DFT results

Formula  Space group  System  Method  Remark  Result
α-cristobalite SiO2(101) with 4.9 single silanols per nm²  -  band of the O-H stretch of weakly hydrogen-bonded OH bonded to Si (the higher in wavenumber of 2 such; 2 modes per cell) at the reacting site before the step O-H* + Hf(MeCp)2Me(OMe) → O-Hf(MeCp)2(OMe)* + CH4, 1.6 nm² cell  r2SCAN+rVV10  such values missed their lab check in r2SCAN+rVV10; rough for a hydrogen-bonded group  anharmonic vibrational frequency in the Morse approximation 3582 cm-1
diamond(100)-(2×1), with one H on each dimer atom  -  etch step (*C)2(*CH)CH + HF(g) → (*C)(*CH)CHF + *CH (HF breaking the C-C back bond), 1.01 nm² cell  HSE06-D3(BJ)//r2SCAN+rVV10  r2SCAN+rVV10 missed its lab check on barriers  reaction barrier measured from the adsorbed initial state 4.67 eV; ETS (relative to separated reactants) 4.56 eV; reverse barrier 1.10 eV; overall activation barrier ΔE‡ (largest uphill difference between any state and a subsequent one) 4.67 eV
bare W(110) slab  -  one impact of a neutral 50 eV Ar atom, incident at 30° from the normal, on a line that passes 0.55 Å from W at the top and 0.63 Å from W 2.1 Å below the top, slab at 0 K, at the moment of the greatest force on the projectile  PBEsol on r2SCAN geometries  not checked against measurements; one trajectory, not a mean  potential energy V (zero for the slab at rest with the projectile far away) 33.63 eV
B- and P-doped silica glass with B:P:Si = 3:2:14 (simulated as Si28B6P4O75)  -  reaction Si-O + CH3OH → Si-OCH3 + H-O of one molecule with one Si-O bond, for one representative 1.6 Å Si–O bond, attacked Si coordinated by 4 O, leaving O by 2 Si, Si–O–Si angle 138°  r2SCAN+rVV10  the glass is a bond-switching model; a higher saddle may lie on the way  calculated Γ-point band gap of the cell at the transition state 5.55 eV
Co  #225  pure shear stress on the (111) plane in the [1-10] direction  r²SCAN  -  true stress in shear at 1.4% strain 1.04 GPa; true stress in shear at 3.5% strain 2.57 GPa; true stress in shear at 7% strain 4.57 GPa; true stress in shear at 8.8% strain 5.27 GPa; true stress in shear at 10.5% strain 5.67 GPa; true stress in shear at 11.4% strain 5.65 GPa
a-InZnO (In:Zn = 2:1)  -  O atom (bonded to 3 In and 1 Zn at 1.98 to 2.11 Å), sample 7, generated by quenching, no defect introduced  LAK on r2SCAN geometries  such values missed their lab check; a learned potential made the glass  ¹⁷O quadrupolar coupling constant C_Q 1.64 MHz
rs-AlN with 8.33 cation% Li and 8.33 cation% V  -  fully relaxed, single Al40Li4V4N48 SQS  r2SCAN+rVV10  -  effective coordination number of N 5.8; average bond length lav of N 2.015 Å
In-Sb bond breaking by H2O in the water-solvated In(OH)2(H2O)-SbH2 cluster model of InSb  -  3 further explicit waters, in pure water, an alternative to the lowest path found, hydrolysis  r2SCAN-D4/SMD//B3LYP-D4  this method missed its lab check; rough, as a constrained structure stands in for a saddle; the metal has fewer neighbors than in many solids, so may react far more easily than its film; the metal may hold too few waters; ωB97M-V's barriers on metals are below measured ones  effective activation Gibbs energy at 25 °C (maximum rise above the lowest preceding minimum, reactants included) 123.4 kJ/mol